triclinic Si2Se3S (space group P1) was studied in DFT-LDA (remark: doubtful: it includes the strain energy of another functional's geometry), where its mixing energy relative to SiSe2 and SiS2 in the C2/c structure equals 4.116 meV per atom.